DFT results

| Formula | Space group | Theory | Result |
|---|---|---|---|
| antimony pentaselenide (Sb2Se5) | Ama2 | r²SCAN+rVV10 | G 7 GPa; modulus of elasticity 17 GPa |
| La2Si2As2P3H | P21 | r2SCAN | G 42 GPa |
| Rh3Ga3InAu7O14 | R3 | r2SCAN | G 53 GPa; modulus of elasticity 144 GPa |
| Nb2TiZr3N | Fd-3m | r2SCAN | G 55 GPa; modulus of elasticity 146 GPa |
| SnSi4N6 | P21/m | r2SCAN | G 60.9 GPa; modulus of elasticity 151 GPa |
| CuCaO2 | Cmcm | r²SCAN+U+rVV10 | G 53 GPa; modulus of elasticity 138 GPa |
| IrZnTe | F-43m | r²SCAN+rVV10 | G 24 GPa; modulus of elasticity 67 GPa |
| AlSi8As | R3m | r²SCAN+rVV10 | G 61 GPa; modulus of elasticity 151 GPa |
| Mo7Gd7O30 | R-3 | r²SCAN+U | G 60 GPa; modulus of elasticity 158 GPa |
| Y3LaBaSi3O13 | P-1 | r2SCAN | G 62 GPa; modulus of elasticity 160 GPa |
| MgYO2F | R3m | r2SCAN | G 64 GPa; modulus of elasticity 165 GPa |
| Ba3Be4Si4B4O21 | Pmn21 | r2SCAN | G 85 GPa; modulus of elasticity 206 GPa |
| HfNH | R-3m | r²SCAN+rVV10 | G 48 GPa; modulus of elasticity 133 GPa |
| ZnCdO2 | Pmc21 | r2SCAN | G 14 GPa; modulus of elasticity 40 GPa |
| Ti6MnFe14Si7 | R-3 | r2SCAN | G 162 GPa; modulus of elasticity 397 GPa |
| Li2BaSiS4 | I-42m | r2SCAN | G 24 GPa; modulus of elasticity 61 GPa |